Simulation summary

## Ba2Zn2Sb2O [P63/mmc]
Boltzmann equation in r2SCAN+rVV10 results
max-to-min anisotropy ratio of the phonon thermal conductivity at room temperature from r²SCAN BTE calculations: 1.30
lattice contribution to the thermal conductivity along the least conducting axis at room temperature, calculated by solving the BTE with the r²SCAN functional: 2.79 W m⁻¹ K⁻¹
mean relative phonon linewidth at room temperature (dispersion-corrected r2SCAN): 1.6 %
BTE-calculated mean phonon thermal conductivity κ_ph at room temperature using the r²SCAN functional: 3.35 W m⁻¹ K⁻¹

## (10-13)-oriented NbScN2 surface [P63/mmc]
r2SCAN results
surface formation energy: 2.61 J/m²

## RuO2 (ruthenium dioxide) [P42/mnm], (1 1 0) face
r2SCAN results
surface formation energy: 1.25 J/m²

## kappa-FeW4Zr9
r2SCAN results
magnetization M: 0.00 μB/atom

## Ba2CuScO4 [P4/mmm]
perturbation theory (r2SCAN+U) results
ε_inf specified in the AMSET settings: 4.4

## Y4N3 [R-3m]
r2SCAN results
r2SCAN square-wire resistivity ρ (w = 8 nm, T = 300 K, any SOC correction included): 42.5 micro-ohm cm
Drude momentum relaxation time of electrons at room temperature in r2SCAN, with any spin-orbit coupling correction included: 20.4 fs
Ziman resistivity ρ_e-ph at T = 77 K (r²SCAN plus SOC correction, if any): 2.26 micro-ohm cm
ω_p (r2SCAN + SOC correction, if any): 2.84 eV
r2SCAN phonon-limited temperature coefficient of resistivity α at room temperature with any correction for spin-orbit coupling: 0.437 % per K
resistivity anisotropy ρ_max/ρ_min: 6.03

## Na2Ti3O7 (sodium trititanate) [P21/m]
r2SCANh results
optical dielectric constant: 3.92
frequency of the lowest-lying optic mode at the zone centre: 69 1/cm
highest phonon frequency at Γ with the non-analytical term correction: 977 1/cm

## BaCuO2 [P4/mmm], (111) surface
r2SCAN results
surface formation energy: 0.80 J/m²

## In2Te [R-3m]
r2SCAN+rVV10 results
enthalpy of formation: -0.24 eV/atom
measured: In2Te (phase not stated): formation enthalpy = -19 kcal/mol (298 K)

## Sc2TcGe2 [C2/m]
r2SCAN results
magnetization M: 0.00 μB/atom

## Pt2InBi [P-6m2]
r2SCAN, harmonic results
frequency of the lowest-lying optic mode at the Brillouin-zone centre (r²SCAN, imaginary taken as negative): 80 1/cm
max. phonon frequency at q = 0 (r2SCAN, without NAC): 171 1/cm
DFT (r2SCAN) frequency of the lowest-lying period-doubling lattice mode (imaginary taken as negative): 42 1/cm
largest imaginary phonon frequency (r2SCAN, given as negative, 0 if none): 0 1/cm
r²SCAN maximum phonon frequency ω_max: 183 1/cm
r2SCAN phonon frequency averaged over all modes: 102 1/cm

## SnLu2O5 [Cmcm]
HSE06, on the structure from r2SCAN+rVV10, of the electrons alone, at long wavelengths results
HSE06-calculated refractive-index anisotropy Δn: 0.036
refractive index n (HSE06): 1.844